Simulation summary

Crystal	Space group	Case	Functional	Remark	Heat of formation [eV atom⁻¹]
Cr1 Ge1 Te3	No. 148	sheet, 1 layer	PET-OMat-S (machine-learned potential)	doubtful: it includes the strain energy of another functional's geometry	-0.17